First-principles data

At the optB88-vdW level, the (110) surface of cubic AuMoTi2 (Fm-3m, #225) (4.5 Å film) shows a WF of 4.6 eV.
According to r2SCAN+SOC, the (101) surface of tetragonal AlPd5Zn4 (P4/mmm, #123) (9.0 Å film) has a WF of 4.2 eV.
At the DFT-PBEsol level, tetragonal Al2Fe3Ti (P4/mmm, #123) (remark: without LO-TO splitting) shows a maximum zone-center phonon frequency (no LO-TO splitting) of 360 cm⁻¹.
At the DFT-PBEsol level, Fe2Ni7 (P-31m) shows a longitudinal sound velocity vl (polycrystalline) of 6.250 km s⁻¹, a polycrystalline transverse sound velocity of 3.332 km s⁻¹ and a Debye temperature ΘD from the average sound velocity of 505.0 K.